Simulation summary

1. SrCd2As2O8 (No. 148): r2SCAN+D3(BJ) mean high-frequency relative permittivity 3.684, static refractive index n(0) averaged over directions 1.919, Δn (ne − no) 0.002
2. Ga4NAs2Sb (No. 121), at 0.5 GPa: PET-OMAD-S+D3(BJ) (machine-learned potential) (remark: without LO-TO splitting) highest Γ-point phonon frequency 548 cm^-1
3. TaNbRu4Pt2 (No. 139): PBEsol volume per atom 14.5 Å³ per atom
4. w-boron nitride: PBEsol low-frequency dielectric constant 6.8; vs measured: BN (cubic): static permittivity = 7.1 (polycrystal, 298 K, hot-pressed compact of crystallites, infrared reflectivity oscillator analysis)
5. CsRbNa2Zr2O6 (Amm2): MACE-MPA-0 (machine-learned potential) shear modulus (VRH average) 17.64 GPa, E_Hill 46.91 GPa, maximum zone-centre vibrational frequency of the computational cell 684.1 cm^-1, Poisson's ratio (Voigt–Reuss–Hill average) 0.330, longitudinal wave velocity of the polycrystalline aggregate 4.087 km/s, polycrystalline transverse sound velocity 2.061 km/s
6. La4Ti3O12 (R-3), +1.2% biaxial strain in the (11-20) plane: r2SCAN (remark: without LO-TO splitting) highest Γ-point phonon frequency 744 cm^-1
7. TaNbF8 (Cmmm): LDA shear modulus (VRH average) 45.56 GPa, E_Hill 113.6 GPa, maximum zone-centre vibrational frequency of the computational cell 644.5 cm^-1, alloy formation enthalpy from the I4/mmm parent compounds NbF4 and TaF4 -14.58 meV atom⁻¹, Poisson's ratio (Voigt–Reuss–Hill average) 0.246
8. Mg3ZnAl3Ge2 (No. 189): SCAN+rVV10 electronic DOS in a window of about ±0.2 eV centered on the Fermi energy 0.258 states/eV per atom
9. Cs2Au2HfSe3S (No. 1): PET-OMAD-S (machine-learned potential) shear modulus (VRH average) 15.80 GPa, E_Hill 39.83 GPa, Poisson's ratio (Voigt–Reuss–Hill average) 0.260, longitudinal wave velocity of the polycrystalline aggregate 2.631 km/s, polycrystalline transverse sound velocity 1.498 km/s, Debye characteristic temperature from elastic data 161.3 K
10. Li6AsO5I (No. 216): r2SCAN+D3(BJ)-ATM lowest zone-center optical phonon frequency (negative if imaginary) 111.9 cm^-1, mean high-frequency relative permittivity 3.105, static refractive index n(0) averaged over directions 1.762, Δn (ne − no) 0.000
11. CaScGe2 (Amm2): MACE-MPA-0 (machine-learned potential) shear modulus (VRH average) 44.61 GPa, E_Hill 110.5 GPa, Poisson's ratio (Voigt–Reuss–Hill average) 0.239, longitudinal wave velocity of the polycrystalline aggregate 5.450 km/s, polycrystalline transverse sound velocity 3.192 km/s, Debye characteristic temperature from elastic data 377.0 K
12. TaW3C2N2 (No. 156): PBEsol bulk modulus B0 385 GPa
13. YNiGe (No. 194): PBEsol volume per atom 17.7 Å³ per atom
14. HfPd2Ag (No. 123): r2SCAN+D3(BJ)-ATM+SOC electronic DOS in a window of about ±0.2 eV centered on the Fermi energy 0.713 states/eV per atom, mean magnitude of the group velocity on the Fermi surface 3.976 10⁵ m/s
15. LaAlTe2 (No. 6), -2.4% uniaxial strain along [001]: r2SCAN ΔE vs. the undeformed cell 5.131 meV atom⁻¹, σ (uniaxial, tension positive) -2.357 GPa
16. ScCuS2 (R-3m): PBEsol formation energy per atom -1.22 eV per atom
17. Au2GeSe3 (No. 44): r2SCAN+SOC calculated bandgap energy 0.00 eV
18. W2CrFe (No. 225), on the lattice of Ta2CrFe: WC max. atomic spin moment ms 0.001 Bohr magnetons
19. YCuSe2 (No. 10): HSE06 calculated Eg (direct) 2.008 eV
20. Pd3PtNi4Ge2Si2 (No. 107): MACE-MPA-0 (machine-learned potential) volume per atom 13.4 Å³ per atom
21. YCu4Al2 (No. 139): PET-OMat-S (machine-learned potential) shear modulus (VRH average) 55.27 GPa, E_Hill 141.2 GPa, C11 193.5 GPa, C12 75.85 GPa, C13 48.13 GPa, C33 222.1 GPa
22. BiAlO3 (Amm2): DD-RSH-CAM calculated bandgap energy 4.14 eV
23. Ti2NiGa (No. 123), on the lattice of Sc2NiGa: PBEsol electronic DOS in a window of about ±0.2 eV centered on the Fermi energy 1.364 states/eV per atom, mean magnitude of the group velocity on the Fermi surface 1.742 10⁵ m/s, spin polarization near the Fermi level 9.15 %, max. atomic spin moment ms 0.311 Bohr magnetons, unscreened plasma energy averaged over polarisation directions 3.135 eV, in-plane Drude plasma frequency 3.303 eV
24. CaMgAu2Ga (No. 119): PBEsol formation energy per atom -0.60 eV per atom